{"formula": "AgNCO", "sg": "Cmcm, #63", "case": "(100) plane strained biaxially by +2%, remaining dimensions unchanged", "xc": "rVV10", "lowest zone-center optical phonon frequency (negative if imaginary) [1/cm]": 30.91}
{"formula": "Ti2N", "sg": "Pmmn", "xc": "GGA-PBEsol", "electronic density of states near the Fermi level (within about 0.2 eV) [states/eV per atom]": 0.772, "Hill shear modulus [GPa]": 71.29, "Young's modulus E in the Hill approximation [GPa]": 188.8, "intraband plasma frequency ωp (isotropic average) [eV]": 3.655, "orientation-averaged ρλ product [10⁻¹⁶ Ω m²]": 11.07, "Poisson's ratio (Voigt–Reuss–Hill average)": 0.325}
{"formula": "YScGe2O7", "sg": "C2", "case": "-1.6% biaxial strain in the (001) plane", "xc": "GGA-PBEsol", "volume [Å³ per atom]": 12.8}
{"formula": "RuGa2", "sg": "Fddd", "case": "-1% biaxial strain in the (100) plane", "xc": "r2SCAN-L", "strain energy [meV/atom]": 3.729, "direction-averaged in-plane stress σip (positive for tension) [GPa]": -3.589}
{"formula": "InGaAlAs3", "sg": "Cc, #9", "xc": "r²SCAN", "mass density [g/cm³]": 4.921, "average nearest-neighbor distance [Å]": 2.481, "unit-cell parameter a [Å]": 7.116, "unit-cell parameter b [Å]": 12.34, "lattice parameter c [Å]": 7.112, "β (conventional cell) [deg]": 109.4}
{"formula": "LaScN2", "sg": "P3m1", "xc": "TM", "remark": "doubtful: it includes the strain energy of another functional's geometry", "E_f [eV/atom]": -1.54}
{"formula": "CsH2N", "sg": "Cm, #8", "case": "biaxially strained by -1% in the (100) plane", "xc": "GGA-PBEsol", "remark": "without LO-TO splitting", "highest phonon wavenumber at q = 0 (without LO–TO splitting) [1/cm]": 3357}
{"formula": "NbCo2Pt", "sg": "Fm-3m, #225", "xc": "HSE03", "remark": "without LO-TO splitting", "highest phonon wavenumber at q = 0 (without LO–TO splitting) [1/cm]": 233}
{"formula": "ZrSnO4", "sg": "I41md, #109", "xc": "MACE-MPA-0 (machine-learned potential)", "lowest zone-center optical phonon frequency (negative if imaginary) [1/cm]": 79.21}
{"formula": "Ba2CuNiGe6", "sg": "Amm2, #38", "case": "at 8 gigapascals", "xc": "SG4", "volume [Å³ per atom]": 18.3}
{"formula": "ZrReSeTe3", "sg": "P3m1, #156", "xc": "r2SCAN+rVV10", "E_f [eV/atom]": -0.51}
{"formula": "Mn2AlSi2", "sg": "P-3m1", "xc": "r²SCAN", "remark": "not the ground state", "electronic density of states near the Fermi level (within about 0.2 eV) [states/eV per atom]": 0.365, "DOS spin polarization near EF [%]": -60.90, "maximum atom-resolved spin moment [μ_B]": 2.341}
{"formula": "Rb4Na2PAs", "sg": "P-6m2", "case": "on the lattice of K4Na2PAs", "xc": "r²SCAN", "remark": "without LO-TO splitting", "highest phonon wavenumber at q = 0 (without LO–TO splitting) [1/cm]": 191}
{"formula": "ZnAl4As4S", "sg": "R3m", "xc": "HISS", "theoretical minimum vertical band gap [eV]": 2.692}
{"formula": "Ta3W2Nb", "sg": "Cmm2, #35", "xc": "optB88-vdW", "electronic density of states near the Fermi level (within about 0.2 eV) [states/eV per atom]": 0.972}
{"formula": "Y3AuZn2", "sg": "P4/mmm, #123", "xc": "GGA-PBEsol", "bulk elastic modulus [GPa]": 74}